Computed values

When Al replacing Si (site 1 of 5) in ordered Sn0.0625Ge0.0625Si0.875 (P-42m) (1 in 28) is calculated with PET-MAD-S 1.6 (machine-learned potential), the substitution energy is 0.51 eV.

We ran PET-MAD-S 1.6 (machine-learned potential) on Br replacing S (site 3 of 3) in ordered MoS0.75Te1.25 (Pm) (1 in 6) (remark: doubtful: it includes the strain energy of another functional's geometry) and found that its substitution energy is 1.08 eV.

We ran PBEsol on Sn replacing Si in CoSi2 (I4/mmm) (under -1.2% of biaxial strain in the (001) plane, 1 in 16) (remark: doubtful: it includes the strain energy of another functional's geometry) and found that its substitution energy is 2.02 eV.

We ran PBE+D3(BJ) on Te replacing S (site 1 of 5) in Sn3S5Se (P3m1) (1 in 20) and found that its substitution energy is 0.89 eV.

When Sb replacing Ge in rutile GeO2 (P4_2/mnm) (1 in 8) is calculated with PBEsol, the substitution energy is 2.32 eV.

We ran r2SCAN+rVV10 on Ti replacing Ca (8-fold site) in Ca2SrMgSi2 (P2_1/c) (1 in 8) (remark: doubtful: it includes the strain energy of another functional's geometry) and found that its substitution energy is 1.64 eV.

We ran PBE on As replacing Si in 3R-CaSi2 (1 in 32) (remark: doubtful: it includes the strain energy of another functional's geometry) and found that its substitution energy is -0.19 eV.

When I replacing Br in YBi2O4Br (P4/mmm) (1 in 4) is calculated with r²SCAN, the substitution energy is 0.67 eV.

We ran PET-MAD-S 1.6 (machine-learned potential) on Si replacing Al in chalcopyrite CuAlSe2 (1 in 8) and found that its substitution energy is 2.22 eV.

When Ga replacing Mg (site 1 of 2) in Mg2SnSiN4 (I-4) (1 in 8) is calculated with MACE-MPA-0 (machine-learned potential), the substitution energy is 0.78 eV.

We ran WC on C substituting for N (next to 1 Al and 5 Sc) in Sc3AlN4 (I4/mmm) (1 in 16) (remark: doubtful: it includes the strain energy of another functional's geometry) and found that its substitution energy is 4.47 eV.

When P replacing C (site 2 of 3) in Ti8C5 (R-3m) (1 in 10) is calculated with PET-MAD-S 1.6 (machine-learned potential), the substitution energy is 0.37 eV.